compound; system; theory; remark; contribution of layer 1 from the bottom to the conduction band minimum [%]; contribution of layer 2 from the bottom to the conduction band minimum [%]; contribution of layer 3 from the bottom to the conduction band minimum [%]; contribution of layer 4 from the bottom to the conduction band minimum [%]
4-layer stack of MoSi2N4 in AbBcBbA CaAbAaC AbBcBbA BcCaCcB stacking; atomic planes listed from the bottom, A/B/C for anions and a/b/c for cations; rev-vdW-DF2 with spin-orbit coupling; not checked against measurements; 0.00; 0.00; 0.00; 100
4-layer GaSe stack with AbbA BaaB AccA CaaC stacking; atomic planes listed from the bottom, A/B/C for anions and a/b/c for cations; rev-vdW-DF2 with spin-orbit coupling; not checked against measurements; 22; 30; 28; 20